mBEEF gives intermetallic AgIn2 (space group P4/nmm, no. 129) (remark: doubtful: it includes the strain energy of another functional's geometry) a heat of formation of -0.01 eV atom⁻¹.
r2SCAN meta-GGA gives BrCl4ITl2Zr (space group Cm, no. 8) (+3% biaxial strain in the (001) plane) a longest Cl–X distance (X = first-shell neighbor) of 2.469 Å and an εzz (z normal to the (001) plane) of -2.781 %.
r2SCAN meta-GGA predicts that Ba5SrSSe3Te2 (space group Cm) has a hole eff. mass (directional harmonic avg.) of 0.522 m_0, a maximum zone-centre phonon frequency ω_max of the modelled cell of 169.6 cm-1 and a Ba6SSe3Te2–Sr6SSe3Te2 mixing energy (C2/m endmembers as reference) of 3.449 meV atom⁻¹.
PET-OMat-S (machine-learned potential) gives In5ScN6 (space group P31m) a c44 of 51.81 GPa, a ν_VRH of 0.306, a longitudinal wave speed cL in a polycrystal of 5.610 km s⁻¹, a polycrystalline shear wave velocity of 2.965 km s⁻¹ and an elastic Debye temperature θD of 392.8 K.